DFT results

We ran r2SCAN+rVV10 on monoclinic Hg3TeS2 (No. 5) and found that its density is 8.30 g cm⁻³, its signed distance to the hull of all other phases (positive above) is 25 meV atom⁻¹ and its cohesive energy is 2.00 eV per atom.